ZnNiCr2 in P4/mmm was studied in PBEsol+SOC, where its magnetic moment equals 0.00 μ_B/atom.